Ruddlesden-Popper Ba₂SnO₄ in I4/mmm, neutral O vacancy | r2SCAN | net moment change per monovacancy (ΔM_vac) 0.00 μ_B